First-principles data

crystal; system; functional; remark; result
H-covered Si(111) with one adatom bound to each topmost Si; "etch step (*Si)2Si(OH)2 + H2O(g) → (*Si)Si(OH)3 + *SiH (H2O breaking the Si-Si back bond; once the site has reacted with 1 H2O), 1.15 nm² slab model"; transition-state theory on HSE06-D3(BJ)//r2SCAN+rVV10 with a ωB97M-V cluster correction; r2SCAN+rVV10 missed its lab check on barriers; "common logarithm of the rate in s⁻¹ per empty site for crossing the barrier from the gas at 1 Torr and 25 °C -14.1; common logarithm of the rate in s⁻¹ per empty site for crossing the barrier from the gas at 1 Torr and 250 °C -7.6; common logarithm of the rate in s⁻¹ per empty site for crossing the barrier from the gas at 1 Torr and 600 °C -4.0; log10 of the rate constant in s⁻¹ for reaction from the adsorbed state at 25 °C -10.1; log10 of the rate constant in s⁻¹ for reaction from the adsorbed state at 250 °C -1.0; log10 of the rate constant in s⁻¹ for reaction from the adsorbed state at 600 °C 3.9"
hydroxylated α-cristobalite SiO2(101) with 4.9 single silanols per nm²; "reaction O-SiMe3* + ZrCl4 → O-ZrCl3* + SiMe3Cl (inhibitor's displacement; following O-H* + SiMe3(NMe2) → O-SiMe3* + HNMe2; the grafted Si is bonded to one O of the surface), lateral cell area of 1.63 nm²"; transition-state theory on RPBE//r2SCAN+rVV10; "not checked against measurements; a higher saddle may lie on the way"; "lg(r/s⁻¹) per free surface site, gas → TS, 1 Torr, 100 °C -36.5; lg(r/s⁻¹) per free surface site, gas → TS, 1 Torr, 200 °C -29.0; lg(r/s⁻¹) per free surface site, gas → TS, 1 Torr, 300 °C -24.0; lg(r/s⁻¹) per free surface site, gas → TS, 1 Torr, 400 °C -20.5"